DFT results

We ran PBEsol on a (010) slab of AlZn2PdPt2Ti3 (space group No. 38) (19.3 Å film) and found that its specific surface energy is 2.4 J m⁻².

We ran r2SCAN on neutral interstitial O in AlIn5N5As (space group No. 1) (24-atom cell) and found that its maximum atomic displacement in the host lattice is 0.646 angstrom.